r2SCAN run on K2S2O7 (C2/c) finished: stiffness coefficient c46 = -4.8 GPa
r2SCAN+rVV10 run on C24H24MnN6O8S2 (P-1) finished: stiffness coefficient c45 = -5.1 GPa, stiffness coefficient c46 = 1.3 GPa, stiffness coefficient c56 = -4.1 GPa
r2SCAN run on Al1 Fe1 H6 Na1 (P312) finished: stiffness coefficient c11 = 151 GPa, stiffness coefficient c12 = 46.9 GPa, stiffness coefficient c13 = 18.5 GPa, stiffness coefficient c33 = 57.0 GPa, stiffness coefficient c44 = 13.7 GPa, stiffness coefficient c15 = 6.0 GPa
r2SCAN+rVV10 run on C2H18F6N8O2Si (P-1) finished: stiffness coefficient c45 = 0.3 GPa, stiffness coefficient c46 = -0.7 GPa, stiffness coefficient c56 = -1.9 GPa
r2SCAN+rVV10 run on Cd1 Hg4 Te5 (P3m1) finished: stiffness coefficient c11 = 60.6 GPa, stiffness coefficient c12 = 37.2 GPa, stiffness coefficient c13 = 28.7 GPa, stiffness coefficient c33 = 73.3 GPa, stiffness coefficient c44 = 10.5 GPa, stiffness coefficient c14 = 0.0 GPa
r2SCAN run on Ba2MoO5 (P1) finished: stiffness coefficient c11 = 63.6 GPa, stiffness coefficient c12 = 37.4 GPa, stiffness coefficient c13 = 27.6 GPa, stiffness coefficient c22 = 58.1 GPa, stiffness coefficient c23 = 35.8 GPa, stiffness coefficient c33 = 62.5 GPa
r2SCAN+rVV10 run on Ba6Pt2P (C2/m) finished: stiffness coefficient c44 = 6.8 GPa, stiffness coefficient c55 = 9.5 GPa, stiffness coefficient c66 = 7.3 GPa, stiffness coefficient c15 = 1.7 GPa, stiffness coefficient c25 = 2.2 GPa, stiffness coefficient c35 = 5.9 GPa
r2SCAN run on beta-Ga2O3 (C2/m) finished: stiffness coefficient c11 = 245 GPa, stiffness coefficient c12 = 126 GPa, stiffness coefficient c13 = 138 GPa, stiffness coefficient c22 = 354 GPa, stiffness coefficient c23 = 83.9 GPa, stiffness coefficient c33 = 356 GPa
r2SCAN run on Ca2 Rh2 Sb1 (C2/c) finished: stiffness coefficient c46 = 6.4 GPa
r2SCAN run on Al3 Ge3 Sr1 (R-3) finished: stiffness coefficient c11 = 100 GPa, stiffness coefficient c12 = 37.0 GPa, stiffness coefficient c13 = 25.9 GPa, stiffness coefficient c33 = 67.5 GPa, stiffness coefficient c44 = 27.5 GPa, stiffness coefficient c14 = 1.0 GPa
r2SCAN+rVV10 run on BaCuS3 (P21) finished: stiffness coefficient c44 = 15.4 GPa, stiffness coefficient c55 = 16.6 GPa, stiffness coefficient c66 = 14.4 GPa, stiffness coefficient c15 = 0.8 GPa, stiffness coefficient c25 = 3.2 GPa, stiffness coefficient c35 = -1.2 GPa
r2SCAN run on Ni2 Si3 Ti3 (Cmcm) finished: stiffness coefficient c44 = 102 GPa, stiffness coefficient c55 = 112 GPa, stiffness coefficient c66 = 114 GPa
r2SCAN+rVV10 run on NbHTe2 (R3m) finished: stiffness coefficient c11 = 153 GPa, stiffness coefficient c12 = 40.9 GPa, stiffness coefficient c13 = 11.3 GPa, stiffness coefficient c33 = 40.4 GPa, stiffness coefficient c44 = 13.3 GPa, stiffness coefficient c14 = 2.9 GPa
r2SCAN run on Al2 Au1 Pd2 (P4/mbm) finished: stiffness coefficient c11 = 214 GPa, stiffness coefficient c12 = 130 GPa, stiffness coefficient c13 = 125 GPa, stiffness coefficient c33 = 201 GPa, stiffness coefficient c44 = 56.9 GPa, stiffness coefficient c66 = 47.3 GPa
r2SCAN run on Ce1 Ir1 Sn1 (P-62m) finished: stiffness coefficient c11 = 191 GPa, stiffness coefficient c12 = 85.7 GPa, stiffness coefficient c13 = 93.6 GPa, stiffness coefficient c33 = 192 GPa, stiffness coefficient c44 = 56.9 GPa
r2SCAN run on P1 Rh1 Se1 (P2_13) finished: stiffness coefficient c11 = 346 GPa, stiffness coefficient c12 = 65.5 GPa, stiffness coefficient c44 = 85.6 GPa